First-principles data

r2SCANh predicts that Ag23SbBAs7S32 (No. 8) has a volume per atom of 22.6 A^3/atom.
r2SCAN+rVV10 gives Ba3Al2As4 (No. 62) a volume per atom of 29.0 A^3/atom.
r2SCAN meta-GGA predicts that Mn2Fe3Si3 (No. 63) has a volume per atom of 11.9 A^3/atom.
r2SCAN meta-GGA predicts that GaTh2Hf3N3 (No. 63) has a volume per atom of 16.9 A^3/atom.